Within r²SCAN, Ba8Bi2O11 [P21/c] is found to have a density of 6.59 g/cm³, an energy above competing phases of 48 meV/atom and a cohesive energy of 4.91 eV/atom.